H/Si(100)-(2×1) at 1 ML coverage (one H on each dimerized Si), band of the bend of SiH bonded to three Si (4 modes per cell) at the reacting site before the step Si-H* + SiMe3Cl → Si-SiMe3* + HCl, 1.2 nm² cell | DFT-PBEsol (remark: not checked against measurements) | IR intensity per cell with the field normal to the surface 0.3 km/mol
(101)-oriented alpha-cristobalite SiO2 with 4.9 Q3 Si-OH surface sites per nm², band of the bend of OH bonded to Si (mixed with the motion of the slab's own bonds; Si-O stretch of OH bonded to Si; the higher in wavenumber of 2 such; 4 modes per cell) at the reacting site before the step O-H* + Hf(OMe)4 → O-Hf(OMe)3* + MeOH, 1.6 nm² cell | rev-vdW-DF2 (remark: not checked against measurements) | IR intensity per cell with the field normal to the surface 110 km/mol
α-Al2O3(0001) (hydroxylated, bridging OH: 15.3 nm⁻²), band of the O-H stretch of hydrogen-bonded OH bonded to two Al (the 3rd highest in wavenumber of 3 such; one mode per cell) at the reacting site after the step O-H* + SiMe3Cl → O-SiMe3* + HCl, 1.4 nm² cell | HSE06-D3(BJ) (remark: not checked against measurements; the product may have lower forms) | IR intensity per cell with the field normal to the surface 0.6 km/mol
β-Si3N4(0001) with 6.0 NH2 and 6.0 NH per nm², band of the antisymmetric C-H stretch of CH3 bonded to N (2 modes per cell) at the reacting site after the step N-H* + SiMe2(NMe2)2 → N-SiMe2(NMe2)* + HNMe2, 1.5 nm² cell | r2SCAN+rVV10 (remark: not checked against measurements; the product may have lower forms) | IR intensity per cell with the field normal to the surface 5.5 km/mol